| formula | system | method | remark | result |
|---|---|---|---|---|
| surface-hydroxylated m-HfO2(001) (7.6 OH_br/nm²) | Cl atom (in AlCl2; bonded to Al) of the adsorbed product of the step O-H* + AlCl3 → O-AlCl2* + HCl, 0.95 nm⁻² coverage | r2SCAN on r2SCAN+rVV10 geometries | the product may have lower forms | initial-state Bader charge of Cl (no core hole) -0.82 e; Cl Bader charge (core-hole state, incl. hole charge) 0.03 e; change in adsorbate Bader electron population from the ground state to the core-hole state (overestimates electron transfer) 0.14 |
| bare Al(111) | Cl atom (bonded to Si) of intact adsorbed SiHCl3, coverage 0.91 per nm² | r2SCAN on r2SCAN+rVV10 geometries | partly dissociated, with a bond stretched by over 18%; at best metastable, as a reacted form is lower; a charge-transfer final state, so the main line may lie higher | Cl Bader charge (core-hole state, incl. hole charge) -0.06 e; change in adsorbate Bader electron population from the ground state to the core-hole state (overestimates electron transfer) 0.55 |